Task: estimate the RPBE result for the beta1-trinickel silicide (111) surface.
Answer: adsorption energy of H by RPBE -0.77 eV, adsorption energy of OH by RPBE 0.08 eV and adsorption energy of H less that of OH by RPBE -0.84 eV

Q: What does DD-r2SCANH with spin-orbit coupling give for Cs10BiAsS8Cl4 in Imm2?
A: The theoretical band gap is 3.96 eV.